{"formula": "MgHg3S2Se2", "sg": "R-3m", "xc": "DFT (PBEsol)", "heat of formation [eV atom⁻¹]": -0.40}
{"formula": "Ba2AlSnAs", "sg": "P21/m", "xc": "r2SCAN meta-GGA", "heat of formation [eV atom⁻¹]": -0.92}
{"formula": "Ta2Fe3Ni4", "sg": "C2/m", "xc": "SevenNet-l3i5 (machine-learned potential)", "heat of formation [eV atom⁻¹]": -0.22}
{"formula": "Cu3Ag3Sn2In2", "sg": "Pm", "xc": "r2SCAN meta-GGA", "heat of formation [eV atom⁻¹]": 0.08}
{"formula": "Mo2TiSiC4", "sg": "P3m1", "xc": "SCAN", "heat of formation [eV atom⁻¹]": 0.15}
{"formula": "TaMo2O8", "sg": "P-3m1", "xc": "rev-vdW-DF2", "heat of formation [eV atom⁻¹]": -2.33}
{"formula": "PtZn", "sg": "Pmmn", "xc": "SevenNet-l3i5 (machine-learned potential)", "heat of formation [eV atom⁻¹]": -0.46}
{"formula": "chalcopyrite CdGeAs2", "sg": "I-42d", "experiment": "formation enthalpy -64.8 kJ/mol", "xc": "N12", "heat of formation [eV atom⁻¹]": -0.06}
{"formula": "GaSH", "sg": "P1", "xc": "DFT-LDA", "remark": "doubtful: it includes the strain energy of another functional's geometry", "heat of formation [eV atom⁻¹]": -0.48}
{"formula": "CoPt4", "sg": "I4/mmm", "case": "ferromagnetically ordered", "xc": "r2SCAN meta-GGA", "remark": "doubtful: it includes the strain energy of another functional's geometry", "heat of formation [eV atom⁻¹]": -0.08}
{"formula": "AuAgCu2In", "sg": "R3m", "xc": "DFT (PBEsol)", "heat of formation [eV atom⁻¹]": 0.12}
{"formula": "Y4In3GaO12", "sg": "P-1", "xc": "OFR2", "remark": "doubtful: it includes the strain energy of another functional's geometry", "heat of formation [eV atom⁻¹]": -2.71}
{"formula": "Zr4AuHgC2", "sg": "P-6m2", "xc": "DFT (PBEsol)", "heat of formation [eV atom⁻¹]": -0.71}
{"formula": "Mn5FeCo4", "sg": "P4/mmm", "xc": "SOGGA", "heat of formation [eV atom⁻¹]": 0.04}
{"formula": "U3As4", "sg": "I-43d", "experiment": "formation enthalpy -720 kJ/mol (298.15 K)", "xc": "HSE06 hybrid DFT", "remark": "doubtful: it includes the strain energy of another functional's geometry", "heat of formation [eV atom⁻¹]": -1.24}
{"formula": "cubic perovskite RbMnCl3", "experiment": "RbMnCl3 (hexagonal, hexagonal BaTiO3 type, P63/mmc): formation enthalpy -224.7 kcal/mol (298 K, solution calorimetry)", "xc": "r2SCAN meta-GGA", "heat of formation [eV atom⁻¹]": -1.92}